Ru_Ti at the (131) twin boundary in C54 TiSi2, substituting for Ti 3.2 Å from the boundary plane, one solute atom per 0.73 nm², with a the shortest axis and c the longest | r²SCAN (remark: not checked against measurements) | E_seg vs. substitutional solute in bulk TiSi2 (E_seg < 0: segregation favored) 0.29 eV
one adsorbed O atom on an Pt(111) substrate | transition-state theory on RPBE with r2SCAN+rVV10's prefactor (remark: the same calculation in r2SCAN+rVV10 missed its lab check on barriers) | k_hop per path along the easiest direction (T = 25 °C) 1900 s⁻¹ | k_hop per path along the easiest direction (T = 100 °C) 170000 s⁻¹ | k_hop per path along the easiest direction (T = 250 °C) 2.8e+07 s⁻¹ | k_hop per path along the easiest direction (T = 400 °C) 4.7e+08 s⁻¹
MoI/β-Mo2N(001) (mixed Mo/N termination) | rev-vdW-DF2 | shortest Mo–N bond length between adsorbate and surface 2.02 Å | shortest Mo_ads–Mo_surf distance 2.22 Å | shortest I–Mo bond length between adsorbate and surface 2.97 Å | Mo-I bond length of the adsorbed species 2.87 Å
F-atom loss on electron ionization of gaseous GeF(NH2)2 (products: Ge(NH2)2⁺ + F + 2 e⁻) | B2GP-PLYP-D3(BJ)//ωB97X-D3(BJ) (remark: not checked against measurements) | Eth (thermochemical, 0 K) 11.90 eV
surface-hydroxylated m-HfO2(-111) (2.3 OH_t and 2.3 OH_br per nm²), surface O atom (bonded to H and Hf, and to Mo of the adsorbate; accepting an H bond from O; 0.1 Å above the adsorbate-free surface's top heavy atom) beside intact adsorbed MoO2Cl2, coverage 0.76 per nm² | HSE06 ΔSCF on r2SCAN+rVV10 geometries (remark: its lab check passed, but had no case like this) | O 1s core ionization energy (relative to the vacuum level of the surface with no adsorbate, calibrated using one experimental peak) 536.83 eV | oxygen 1s core-electron binding energy shift (ΔCEBE) from the same level in the substrate 1.64 eV
O dangling bond (backed by one Si) with F in place of the O near the interface of SiO2 on Si(001) (model 3), 5.4 Å into the amorphous SiO2 from interface 1 | HSE06 (remark: one site in one model; not checked against measurements) | passivation reaction energy (negative if exothermic) exchanging atoms with F2 molecules and O2 molecules (Fermi level at mid-gap of Si) -3.18 eV
the gas-phase dissociative electron attachment e⁻ + RhOBr2 → RhBr2⁻ + O | ωB97M-V//ωB97X-D3(BJ) (remark: not checked against measurements; unsure, as CCSD(T) disagrees) | Eth (thermochemical, 0 K) -0.33 eV
splitting of chemisorbed CH3CH2CH3 into adsorbed CH3CH2CH2 and a hydrogen adatom on Si-terminated CoSi2(111) | optB88-vdW//rev-vdW-DF2 (remark: not checked against measurements) | reaction energy for separately adsorbed reactants and products -0.01 eV
gaseous IrF2Cl, name: chlorodifluoroiridium | ωB97M-V//ωB97X-D3(BJ) (remark: not checked against measurements; a ground state's spin is unsure) | AIE 10.50 eV | AEA 3.20 eV | VDE of the anion 3.46 eV
monoclinic (P21/c) ZrO2 with Ba on 3.12% of the cation sites and compensating vacancies on 1.56% of the O sites, clamped to the polar phase's (111) plane at +1% biaxial strain, in its own lowest orientation, one quasi-random Zr31BaO63 cell | LDA (remark: not checked against measurements) | minimum pseudocubic lattice parameter 4.914 Å | middle pseudocubic lattice parameter 5.066 Å | longest edge of the pseudocubic cell 5.284 Å
one Ru atom on free-standing monolayer h-BN with a single B vacancy, at 4% biaxial tension | RPBE on r2SCAN+rVV10 geometries (remark: not checked against measurements; leaving the opening costs more) | penetration barrier through the sheet from the landing site 1.29 eV
gas-phase dissociative ionization e⁻ + GeMe3(NC4H8) → GeMe3 + NC4H8⁺ (rearranged) + 2 e⁻, ligand: pyrrolidino | ωB97M-V//ωB97X-D3(BJ) (remark: not checked against measurements) | Eth (thermochemical, 0 K) 8.41 eV
polar orthorhombic (Pca21) Hf0.5Zr0.5O2 with Ca on 3.12% of the cation sites and compensating vacancies on 1.56% of the O sites, (001) film at -2% biaxial strain, one quasi-random Zr16Hf15CaO63 cell | r2SCAN+rVV10 | ECN(Ca) 5.9 | average bond distance of Ca to its bonded neighbors 2.276 Å | ECN(Hf) 6.7 | average bond distance of Hf to its bonded neighbors 2.113 Å | ECN(Zr) 6.7 | average bond distance of Zr to its bonded neighbors 2.128 Å
Gd,Ge-codoped polar orthorhombic (Pca2_1) Hf0.5Zr0.5O2 with Gd on 12.5% and Ge on 6.25% of the cation sites and compensating vacancies on 3.12% of the O sites, stress-free, one quasi-random Hf13Zr13Gd4Ge2O62 cell | r2SCAN+rVV10 | crystal volume per cation-sublattice site 34.25 Å^3 | average anion off-centring along the polar direction, relative to the fluorite sites 0.229 Å
amorphous InGaZnO4 with a low mass density of 5.24 g cm⁻³, O atom (bonded to 1 In, 1 Ga and 1 Zn; 3.10 Å from the defect) at interstitial H (charge +1; as a hydroxyl; nearest metals In at 2.6 Å, In at 2.7 Å, Ga at 3.0 Å, Ga at 3.1 Å and Zn at 3.1 Å) | r²SCAN (remark: not checked against measurements; a learned potential made the glass; without the cell's charged background, about 0.2 eV higher per unit of positive charge; with the core hole its sign may differ) | initial-state oxygen 1s core-electron binding energy minus its mean value in the film without defects 0.40 eV | initial-state O 1s core-level binding energy shift relative to the same atom in the defect-free structure 0.10 eV
alpha-quartz silica [No. 154], Os_Si defect, net spin 2 μB at charge 0 and 3 μB at charge -1, in a metastable form at charge 0 | DD-r2SCAN | ΔQ (0/-1) 3.13 amu^½ Å | max. atomic displacement, 0/-1 0.30 Å
gaseous SiF2 | PBE0-D3(BJ) | Si-F bond length 1.60 Å
diamond cubic silicon, In_Si-O_i, charge 0, spin 1/2, about Cs symmetry, nucleus: Si with 1 O at 1.62 Å, 2 Si at 2.30 Å and 1 In at 2.65 Å, with the most spin | r2SCAN on HSE06 geometries | atomic spin population (Voronoi partitioning) 0.260 electrons
Si DB backed by three N atoms near the interface of Si3N4 with the polar faces of Al0.25Ga0.75N, 1.0 Å into the amorphous Si3N4 from interface 2, the N face, (000-1), of Al0.25Ga0.75N against Si3N4, total charge 0, reaction: among the atoms of Si• + HCl, a step that breaks N-Si and Si-H and forms N-H and Si-Cl | r²SCAN (remark: one path at one site in one model; a more direct path may be much lower; not checked against measurements) | forward energy barrier 1.17 eV
a shorted capacitor of polar (Pca21) Hf0.5Zr0.5O2 (001) between W(110) electrodes, 8 cation planes thick, ordered alloy, bcc W strained to fit the film, abrupt single-domain model, polarization counted from cubic fluorite, with 1/2 O added for each outermost cation at its top interface, at the top electrode | PBEsol with a finer k-mesh on r2SCAN+rVV10 geometries (remark: the same calculation in r2SCAN+rVV10 missed its lab check; includes any change in the interface's bonding) | ΔΦB for electrons (P away from electrode − P toward electrode) 0.23 eV
SrIrIn2 [No. 63], r2SCAN structure, axes a < c < b | LAK | G/A (ballistic) across (001) 0.459 ×10¹⁵ S/m² | G/A (ballistic) across (100) 0.512 ×10¹⁵ S/m² | G/A (ballistic) across (010) 0.251 ×10¹⁵ S/m² | G/A (ballistic) across (110) 0.488 ×10¹⁵ S/m² | G/A (ballistic) across (101) 0.502 ×10¹⁵ S/m² | G/A (ballistic) across (011) 0.417 ×10¹⁵ S/m²
polar orthorhombic Hf0.5Zr0.5O2 with Ge substituting for 6.25% of the cations, (001) film at -2% biaxial strain, one quasi-random Hf15Zr15Ge2O64 cell, uniform polarization reversal through the tetragonal structure | r2SCAN+rVV10 | mean displacement of the anion sublattice relative to the cation sublattice 0.535 Å | path-averaged effective charge of an anion -2.00 e
SiCl4 adsorbed on a bare GaSb(110) slab, coverage 0.63 per nm², intact | r2SCAN+rVV10 | net atoms-in-molecules (Bader) charge on the adsorbate -0.04 e | adsorption-induced vacuum level shift -0.20 eV
RP-type layered perovskite Sr4Ti3O10, (001) film at +3% biaxial strain, space group Aea2 | PBEsol (remark: not checked against measurements; the Ruddlesden-Popper cell can't hold tilts that may lower it) | softest optical mode frequency at Γ (34 atoms per cell, LO-TO splitting not included) 63 cm⁻¹ | highest optic-mode wavenumber at the Brillouin-zone centre (cell of 34 atoms, LO–TO splitting omitted) 788 cm⁻¹
Pca2_1 Hf0.5Zr0.5O2(111) ferroelectric capacitor with Rh(111) electrodes under short-circuit boundary conditions, 8 cation planes thick, ordered alloy, fcc Rh strained to fit the film, abrupt single-domain model, polarization counted from cubic fluorite | r2SCAN+rVV10 (remark: the same calculation in HSE06 missed its lab check) | n-type Schottky barrier with polarisation pointing away from the interface 2.07 eV | electron barrier height for polarization directed toward the interface 2.18 eV | hole barrier Φh at the interface with negative bound polarization charge 2.53 eV | depth of the valence-band maximum below the electrode Fermi level (P toward the interface) 2.41 eV
pristine W(110), reaction Ru(tmm)(CO)3 → C7H5O3Ru* + H* (by C-H scission; Ru(tmm)(CO)3 = tricarbonyl(trimethylenemethane)ruthenium) at a full inhibitor layer of (dimethylamino)trimethylsilane (bound by SiMe3(NMe2) → SiC5H14N* + ½ H2; 2.0 per nm²), less one molecule per cell,, 1.48 nm² cell, gas at 10 Pa | transition-state theory on rev-vdW-DF2//r2SCAN+rVV10 (remark: not checked against measurements; with estimated vibrations) | common logarithm of the forward reaction rate coefficient (per second, from the adsorbed state) at 250 °C 8.7
the gas-phase dissociative electron attachment e⁻ + Si(O)H → SiO + H⁻ | r2SCAN-D4//ωB97X-D3(BJ) (remark: not checked against measurements) | Eth (thermochemical, 0 K) 0.51 eV
polar Pca2₁ phase of Hf0.5Zr0.5O2 doped with N on 6.25% of anion sites and compensated by vacancies on 3.12% of O sites, stress-free, one quasi-random Hf16Zr16O58N4 cell, uniform polarization reversal with the polar and spacer layers swapping roles | PBEsol (remark: not checked against measurements) | ferroelectric switching barrier 46.4 meV per formula unit | ΔE(reversed − initial), same dopant site occupancy 39.8 meV per formula unit | spontaneous polarization Ps (half the switched charge along c) 46.5 μC cm⁻²
gaseous AlMe2(vinyl), name: dimethyl(vinyl)aluminium | PBE0-D3(BJ)//ωB97X-D3(BJ) (remark: not checked against measurements; the ion is at best metastable) | AEA 0.12 eV | VDE of the anion 0.80 eV
diamond-cubic germanium [No. 227], Y_Ge defect, charge -1, Y relaxed off the site, no free-carrier scattering, 1e20 defects/cm³ | r2SCAN + T-matrix and Boltzmann transport (remark: this method missed its lab check on dopants that give free carriers; rough, as an atom is too loosely held to be harmonic) | lattice thermal conductivity at 300 K with defect scattering from the mass difference only 59.2 W/(m·K) | lattice thermal conductivity at 300 K with defect scattering from force-constant changes only 21.0 W/(m·K)
bulk InP (F-43m) in which S substitutes for 6.25% of the P (N_S = 1.2×10²¹ cm⁻³), periodic array of neutral dopants, at the undoped r2SCAN+rVV10 lattice, no spin-orbit coupling | HSE06 on r2SCAN geometries (remark: this method missed its lab check) | computed band gap change of the undoped host at the same electron concentration in a jellium background -0.054 eV
clean (010) face of β-Ga2O3, reaction HfCl4 → HfCl3* + Cl* (dissociative adsorption), 1.37 nm² cell | r2SCAN+rVV10 | ZPE(TS) − ZPE(adsorbed state) -0.01 eV | zero-point vibrational contribution to the energy of the activated complex, relative to the separated reactants 0.04 eV | change in the pre-reaction adsorption energy on including ZPE 0.04 eV | zero-point correction to ΔE_rxn, from the separated reactants to the product 0.04 eV